First-principles data

| Formula | Space group | Method | Result |
|---|---|---|---|
| AgAl<sub>3</sub>Sr<sub>3</sub> | C2/m, #12 | r²SCAN | absorptive part of the interband relative permittivity at 3 eV 6.8; absorptive part of the interband relative permittivity at 5 eV 4.0 |
| PdScZn<sub>2</sub> | Cmcm, #63 | r²SCAN | N(E<sub>F</sub>) 0.53 per eV per atom |